* vanadium aluminium carbide (space group P63/mmc), O trapped at a vacancy of V, O coordinated by 3 Al and 1 V: r2SCAN (remark: not checked against measurements) binding energy E_b between the vacancy and the O interstitial (zero-point vibrations omitted, positive if binding is favourable) 0.40 eV, vacancy trapping energy of interstitial oxygen with zero-point correction (positive when trapping is favorable) 0.40 eV
* titanium tantalum nitride (TiTaN2) (space group I41/amd), O trapped at a vacancy of Ta, O next to 1 Ti, 2 Ta and 3 N, one Ti moved from its own site to an Ta site: RPBE on rescaled r2SCAN geometries (remark: not checked against measurements; the real crystal is probably full of vacancies, unlike this ideal one; the lone vacancy reconstructs, with one Ti atom moved from its own site to a site of Ta) binding energy E_b between the vacancy and the O interstitial (zero-point vibrations omitted, positive if binding is favourable) 0.94 eV, zero-point-corrected vacancy binding energy E_bind of interstitial O (ZPE from r2SCAN, positive when binding is favorable) 0.95 eV